First-principles data

## YB3O6 (space group I-42d)
r2SCAN+rVV10 results
shear modulus: 70 GPa
Young's modulus E: 185 GPa

## Cu3Na2O4 (space group Pnma)
r²SCAN results
shear modulus: 25 GPa
Young's modulus E: 63 GPa